m-hafnium dioxide, S–N defect pair (S_O–N_i); HSE06 (remark: S_O–N_i(-1) can rearrange into a lower defect; S_O–N_i can rearrange into a lower defect; a level of S_O–N_i may be missing); metastable transition level above valence band (-1/-2) 3.58 eV; metastable transition level below conduction band (-1/-2) 2.11 eV
monoclinic zirconium oxide [#14], Ca–Ge defect pair (CaZr–GeZr); HSE06 (remark: the host may rearrange around Ca_Zr–Ge_Zr(0)); metastable transition level above valence band (0/-1) 1.72 eV; metastable transition level below conduction band (0/-1) 3.49 eV
hafnium zirconate [#7], Al–Ga defect pair (AlHf–GaHf), chemically ordered alloy; r²SCAN; metastable transition level above valence band (-1/-2) 0.69 eV; metastable transition level above valence band (-2/-3) 4.76 eV